First-principles data

Compound & Space group & Method & Mean atomic volume [Å³/atom] \\
\hline
NaBaBS$_3$ & C2/m & r2SCAN & 23 \\
strontium palladium germanide SrPd$_5$Ge$_3$ & Cmcm & r2SCAN & 18 \\
francium gallium germanide FrGaGe & P$\bar{6}$m2 & r2SCAN & 33 \\
thallium copper fluoride Tl$_2$CuF$_4$ & I4/mmm & r2SCAN+U & 17 \\
BaCo4Sb12 & Im-3 & r2SCAN & 23 \\
Nb2Se3S & P-6m2 & r2SCAN+rVV10 & 22 \\
intermetallic Hf$_5$NbFe$_4$ & P4/mmm & r2SCAN & 16 \\
intermetallic RhCu$_6$ & R$\bar{3}$m & r2SCAN & 12 \\
intermetallic MgPd$_6$In$_8$ & R$\bar{3}$ & r2SCAN & 20 \\
rubidium rhenium hydride Rb$_2$ReH$_9$ & P$\bar{6}$2m & r2SCAN & 14 \\
intermetallic Ni$_5$Rh$_2$Pt$_2$ & C2/m & r2SCAN & 13 \\
Sc$_2$Fe$_2$GeSiB & Cm & r2SCAN & 15 \\